Simulation summary

formula & space group & system & method & remark & result \\
\hline
Ba$_2$Na$_2$O$_2$S$_4$U & P$\bar{1}$, No. 2 & O antisite on the S site, 2i, frac. coords. 0.1 0.2 0.62, growth conditions minimizing the defect's E$_{form}$ & r2SCAN with HSE06 band edges & - & formation energy ΔE$_f$ with the Fermi level at the center of the bandgap 0.46 eV \\
NbV$_{0.25}$P$_{0.75}$O$_5$ & Pnma, No. 62 & random mixed crystal & DFT (r2SCAN) & - & mixing enthalpy ΔH$_{mix}$ 4.2 meV atom⁻¹; Ω (regular solution model) 0.157 eV per shared site; ρ$_{calc}$ 3.38 g/cm^3; departure of the cell volume from Vegard's law (positive if larger) -2.8 % \\
OZn & - & vacancy–S defect pair (V$_{Zn}$–S$_{O}$) & hybrid DFT (HSE06) & S_O–v_Zn can rearrange into a lower defect; shallow levels aren't counted & lowest charge at which the defect is stable -2 e \\
FOY & Pnma, No. 62 & Ni incorporated on the Y sublattice & DD-RSH-CAM & - & E(2-/3-) - E$_{VBM}$ 8.15 eV; E$_{CBM}$ - E(2-/3-) 0.36 eV \\